Q: What does DFT (PBE) give for the Hg2ZnS2Se(11-20) surface (space group P3m1) (d_slab = 8.3 Å)?
A: The average nearest-neighbor distance is 2.451 angstrom, the height difference between the highest and lowest nuclei in the film is 7.141 angstrom and the minimum nearest-neighbour distance is 2.316 angstrom.

Task: estimate the DFT (r2SCAN) result for the (100) surface of NbW2Mo3 (space group C2/m) (4.7 Å film).
Answer: average nearest-neighbor distance 2.602 angstrom, height difference between the highest and lowest nuclei in the film 2.949 angstrom and minimum nearest-neighbour distance 2.556 angstrom

Task: estimate the DFT (r2SCAN) result for the rock-salt CaSe(1 1 0) surface (space group Fm-3m) (d_slab = 10.4 Å).
Answer: average nearest-neighbor distance 2.902 angstrom, height difference between the highest and lowest nuclei in the film 8.461 angstrom and minimum nearest-neighbour distance 2.843 angstrom

Q: What does DFT (PBEsol) give for a (0 1 0)-oriented surface of frohbergite (FeTe2) (d_slab = 15.4 Å) (remark: doubtful)?
A: The average nearest-neighbor distance is 2.479 angstrom, the height difference between the highest and lowest nuclei in the film is 14.25 angstrom and the minimum nearest-neighbour distance is 2.391 angstrom.

Task: estimate the DFT (PBEsol) result for a (1 0 0)-oriented surface of ruthenium cobalt silicide RuCoSi2 (space group P21) (d_slab = 9.1 Å).
Answer: average nearest-neighbor distance 2.301 angstrom, height difference between the highest and lowest nuclei in the film 7.938 angstrom and minimum nearest-neighbour distance 2.282 angstrom

Task: estimate the DFT (PBEsol) result for a (0 1 0)-oriented surface of titanium niobium silicide TiNbSi4 (space group Amm2) (d_slab = 7.0 Å).
Answer: average nearest-neighbor distance 2.465 angstrom, height difference between the highest and lowest nuclei in the film 5.745 angstrom and minimum nearest-neighbour distance 2.369 angstrom

Q: What does DFT (PBEsol) give for the Cd3SeTe2(1 0 0) surface (space group I-4m2) (d_slab = 6.8 Å)?
A: The average nearest-neighbor distance is 2.683 angstrom, the height difference between the highest and lowest nuclei in the film is 5.004 angstrom and the minimum nearest-neighbour distance is 2.596 angstrom.

Q: What does DFT (PBEsol) give for the (110) surface of AlSb (space group F-43m) (4.4 Å film)?
A: The average nearest-neighbor distance is 2.613 angstrom, the height difference between the highest and lowest nuclei in the film is 2.736 angstrom and the minimum nearest-neighbour distance is 2.613 angstrom.

Q: What does DFT (PBE) give for the (100) surface of NbAs2 (space group C2/m) (12.3 Å film)?
A: The average nearest-neighbor distance is 2.640 angstrom, the height difference between the highest and lowest nuclei in the film is 10.65 angstrom and the minimum nearest-neighbour distance is 2.569 angstrom.

Q: What does DFT (PBEsol) give for a (0 1 0)-oriented surface of Co-Pt-Cu compound CoPtCu5 (space group Cm) (d_slab = 3.9 Å)?
A: The average nearest-neighbor distance is 2.416 angstrom, the height difference between the highest and lowest nuclei in the film is 2.617 angstrom and the minimum nearest-neighbour distance is 2.116 angstrom.

Q: What does DFT (PBE) give for a (0 1 0)-oriented surface of titanium silicide TiSi (space group Cmmm) (d_slab = 6.3 Å)?
A: The average nearest-neighbor distance is 2.633 angstrom, the height difference between the highest and lowest nuclei in the film is 4.187 angstrom and the minimum nearest-neighbour distance is 2.632 angstrom.

Q: What does DFT (PBE) give for a nanosheet of Sc3Sb2AsSe3Te6?
A: The average nearest-neighbor distance is 2.837 angstrom, the vertical distance between the top and bottom atoms is 6.841 angstrom, the a-axis lattice constant is 7.094 angstrom, the mean Sb–neighbor distance (6 nearest neighbors) is 2.995 angstrom and the mean As–neighbor distance (6 nearest neighbors) is 2.932 angstrom.